Calculated properties

formula  system  method  remark  minimum Si-Mo distance [angstrom]  shortest Si-Si contact [angstrom]  Bader charge q_B of the Si impurity [e]  normal expansion relative to the clean grain boundary [angstrom]
bcc Mo Σ7(321)[-111] symmetric tilt GB with Si solute  substitutional solute on the Mo site, 5.38 atoms nm⁻²  r²SCAN  the solute changed the boundary's structure  2.42  2.73  -0.45  -0.26